First-principles data

Q: What does LDA give for MoS2 (P-3m1) (on the lattice of MoSe2)?
A: The density of states within about 0.2 eV of the Fermi level is 0.435 states/eV per atom.

Q: What does PBE give for Ga4Al3P7 (R3m) (R3m order with 14% unlike pairs)?
A: The energy relative to the R3m order with 29% unlike pairs is -0.633 meV/atom.